With SevenNet-l3i5 (machine-learned potential), we obtain for V₂PtP₂Br₂ (space group C2/m, no. 12) (-2% [100] uniaxial strain) a cell volume per atom of 19.6 Å^3/atom.
Calculations on rutile tin dioxide (space group P4₂/mnm, no. 136) ((110) in-plane biaxial strain of +2%, no out-of-plane cell relaxation) with rigid-ion Morse (force field) yield an energy difference ΔE with respect to the unstrained lattice of 15.67 meV atom⁻¹ and a mean in-plane stress σ∥ (positive = tensile) of 9.941 GPa.
Calculations on a 2D sheet of ordered W₀.₅Mo₀.₅O₃ (+1% in-plane uniaxial strain perpendicular to the shortest lattice vector) with PET-OMAD-S (machine-learned potential) yield an energy difference ΔE with respect to the unstrained lattice of 0.796 meV atom⁻¹ and a σ2D (uniaxial, tensile positive) of 1.233 N/m.
With PBEsol, we obtain for CsCl-type GdMg a bulk modulus K of 40 GPa.